DFT results

[HISS] InP, Ti-on-In substitution, total magnetic moment 0 μB for q = +1 and 1 μB for q = 0 (remark: such values missed their lab check): emission width at 0 K (electron capture at charge +1) = 0.20 eV
[BEEF-vdW on rev-vdW-DF2 geometries] bare θ-TaN(0001), ending in Ta, ordered monolayer of the phosphonic acid C10H6F17O3P (R-PO(OH)2 → RPO3H* + ½ H2, R = 1H,1H,2H,2H-perfluorodecyl) (remark: not checked against measurements; the uncoated surface has a lower, rebuilt form; a small difference, which magnifies errors; at one density or more, a packing that reacted further is lower, so the layer may not last): reaction energy per added molecule (on going from 2.69 to 3.36 per nm², negative if favourable) = -2.9 eV
[r²SCAN] zinc-blende GaP [F-43m], N on P's site next to O on P's site, charge +1: Bader charge of Ga (one atom 3.8 Å from the defect's centre) = 1.01 e, Bader charge of Ga (one atom 4.1 Å from the defect's centre) = 0.94 e, Bader charge of P (mean over 2 atoms 4.9 Å from the defect's centre) = -0.80 e, Bader charge of P (mean over 2 atoms 5.2 Å from the defect's centre) = -0.81 e, Bader charge of P (one atom 5.7 Å from the defect's centre) = -0.80 e
[rev-vdW-DF2] Si(100)-(2×1):H with one H bonded to each Si of every dimer, band of the C-H stretch of CH2 bonded to C and N (the 2nd highest in wavenumber of 4 such; 3 modes per cell) at the reacting site after the step Si-H* + Hf(NEt2)4 → Si-Hf(NEt2)3* + HNEt2, cell area 1.2 nm² (remark: the product may have lower forms): mean length of the stretching bonds = 1.111 Å
[r²SCAN] bixbyite Y2O3, vacancy-assisted diffusion of substitutional C on O sites, path: the lowest for long-range travel, charge -2 (remark: a doubtful electronic state; not checked against measurements): migration barrier = 2.27 eV
[HSE06 at r2SCAN's lattice] 4H-SiC [P6_3mc], N–Ti complex (N_i–Ti_Si), 4H polytype, charge state +2, point group Cs: bond length N-C (at the defect) = 1.252 Å
[HSE06 on r2SCAN+rVV10 geometries] vacancy-compensated Lu-doped Pca2₁ ZrO2, Lu on 6.25% of cation sites and vacancies on 1.56% of O sites, (111)-oriented film at -2% epitaxial strain, biaxial, one Zr30Lu2O63 special quasirandom structure, uniform switching in which polar layers become spacers and vice versa: computed band gap (at the transition state) = 5.1 eV
[rev-vdW-DF2] HCOO on the (110) surface of molybdenum precovered with 4.5 N(CH3)2 species per nm², surface cell area 1.12 nm² (remark: the layer rearranges into a higher form than its reference, and a lower one may exist; an adsorbed state may be short-lived): net Bader charge on the adsorbate = -1.48 e, work function change on adsorption = 0.05 eV, highest harmonic wavenumber of the adsorbate = 2931 cm-1